Task: estimate the r2SCAN-L result for SrZn2InGa [I4mm].
Answer: density of states N(E) averaged over approximately E<sub>F</sub> ± 0.2 eV 0.343 states/eV per atom

Q: What does MS-PBEl give for tetragonal AsNbZr [P4/nmm]?
A: The density of states N(E) averaged over approximately E<sub>F</sub> ± 0.2 eV is 0.584 states/eV per atom.